Compound; Symmetry; Theory; Result
U2CrLi3S6; P-1, No. 2; r2SCAN; "magnitude of the Cr spin magnetic moment with spin-orbit coupling 3.46 μB; magnitude of the U spin magnetic moment with spin-orbit coupling 2.13 μB; total m_s (with SOC) 8.78 μB per formula unit"
Ra2CrNpO6; Fm-3m; r2SCAN+U; "magnitude of the Cr spin magnetic moment with spin-orbit coupling 2.46 μB; magnitude of the Np spin magnetic moment with spin-orbit coupling 1.68 μB"